{"formula": "cubic Fe₂CoSn", "sg": "F4̄3m", "case": "Pb-on-Sn substitution, sublattice concentration 1/8", "xc": "r2SCAN meta-GGA", "substitutional energy [eV]": 1.3}